Simulation summary

the gas-phase reaction [CuMe]2 → 2 CuMe was studied in ωB97M(2)//PBE0-D3(BJ) (remark: not checked against measurements), where its reaction enthalpy for dissociation at 298 K equals 128.1 kJ mol⁻¹.
Within r²SCAN+rVV10, a free-standing (001) film of 6 cation layers cut from polar orthorhombic (Pca21) ZrO2 (polar axis c, 1×2 cell, with 2 × (OH⁻ added on the positive face and H⁺ added on the negative face), doped with 1 Ti for Zr per 53 Å² cell, dopants in the outermost cation layer at the polarization's negative face) (remark: this method missed its lab check) is found to have a Ti seg. energy vs. mid-film position (favorable when negative) of -0.590 eV per Ti.
Within r²SCAN+rVV10//rev-vdW-DF2, the reaction MoO* → Mo* + O* on Mo/N-terminated β-Mo2N(001) (remark: this method puts whole depositions too far uphill) is found to have a reaction energy with each species adsorbed separately of 0.90 eV.
the gas-phase ion-pair formation e⁻ + SiMe2(NH2) → SiMe2⁺ + NH2⁻ + e⁻ was studied in r²SCAN-D4//ωB97X-D3(BJ) (remark: not checked against measurements), where its 0 K thermochemical threshold energy equals 10.53 eV.
An ordered monolayer of the thiol C8H18S (R-SH → RS* + H*, R = octyl, H* on a surface anion) on pristine (1̄11) facet of monoclinic-phase HfO₂ (molecular coverage 4.58 nm⁻², 2 per periodic cell) was studied in rev-vdW-DF2 (remark: protons moved, so the layer isn't quite the equation's product), where its N_gauche in the tails equals 0 per cell, its average number of bonds anchoring the adsorbate to the surface equals 1 per molecule and its mean d(S_mol–Hf_surf) equals 2.75 Å.
LaTe₃ [#63] (after r2SCAN structural relaxation, unit cell with a < c < b) was studied in r²SCAN + Boltzmann transport with a constant mean free path (remark: this method missed its lab check; without dispersion, so weakly bound layers or chains may lie too far apart; may not be converged; so anisotropic that a polycrystal's value can lie far from the mean; numerically unsure, as it hardly conducts in one direction), where its ordinary low-field Hall coefficient RH for B ∥ a at 295 K (negative for electrons) equals -5.34 ×10⁻¹⁰ m³/C, its ordinary Hall effect (OHE) coefficient in a weak b-axis magnetic field at 295 K (negative for electrons) equals 0.024 ×10⁻¹⁰ m³/C, its low-field ordinary Hall coeff. (295 K, B ∥ c, n-type negative) equals -6.01 ×10⁻¹⁰ m³/C and its 295 K ordinary Hall coeff. (low field, avg. over directions, − for electrons, + for holes) equals -3.78 ×10⁻¹⁰ m³/C.
the helium–lutetium neutral-atom pair in isolation (lowest-lying state found, measured from the free-atom dissociation limit) was studied in scalar-relativistic r²SCAN (remark: not checked against measurements), where its pair interaction energy at an interatomic distance of 0.1 Å equals 8864.6 eV, its pair interaction energy at an interatomic distance of 0.125 Å equals 6077.1 eV, its pair interaction energy at an interatomic distance of 0.15 Å equals 4364.7 eV, its pair interaction energy at an interatomic distance of 0.2 Å equals 2433.2 eV, its pair interaction energy at an interatomic distance of 0.25 Å equals 1469.4 eV and its pair interaction energy at an interatomic distance of 0.3 Å equals 951.4 eV.
Pd_Si-V_Si pair in PdSi [#62] was studied in DFT-PBEsol (remark: the same calculation in r2SCAN missed its lab check on diffusion in compounds), where its effective formation energy at 300 °C and exact stoichiometry equals 2.74 eV.
the gas-phase dissociative ionization e⁻ + InCl(NH2)2 → In(NH2)2⁺ + Cl + 2 e⁻ was studied in CCSD(T)//ωB97X-D3(BJ) (remark: not checked against measurements), where its 0 K thermochemical threshold energy equals 10.75 eV.
An O atom (bonded to 1 In and 2 Ga; 3.03 Å from the defect) at an O vacancy (charge 0; the missing O was bonded to 2 In and 2 Zn; nearest metals In at 1.6 Å, In at 1.9 Å, Zn at 2.4 Å, Zn at 3.1 Å and Ga at 3.6 Å) in a-InGaZnO₄ (low density, 5.53 g/cc) was studied in HSE06 on r²SCAN geometries (remark: such values missed their lab check; a learned potential made the glass), where its nuclear quadrupole coupling constant C_Q of ¹⁷O equals 6.21 MHz.
Within transition-state theory on r²SCAN+rVV10, the reaction O-H* + RuO4 → O* and (RuO4·H)* on TiN(111) ending in a complete oxygen layer at the would-be nitrogen sites, with every third O atom bonded to H (A = 0.93 nm², P = 10 Pa) (remark: this method missed its lab check on sticking probabilities; includes a rearrangement of the surface) is found to have a base-10 logarithm of the per-site net rate in s⁻¹ at 150 °C, assuming no competing reactions of 4.3, a base-10 logarithm of the per-site net rate in s⁻¹ at 250 °C, assuming no competing reactions of 4.3, a base-10 logarithm of the per-site net rate in s⁻¹ at 350 °C, assuming no competing reactions of 4.2 and a base-10 logarithm of the per-site net rate in s⁻¹ at 450 °C, assuming no competing reactions of 4.2.
the gas-phase reaction ReO3(OH) → ReO3 + OH was studied in ωB97M(2)//PBE0-D3(BJ) (remark: not checked against measurements), where its BDE_298 equals 443.9 kJ mol⁻¹.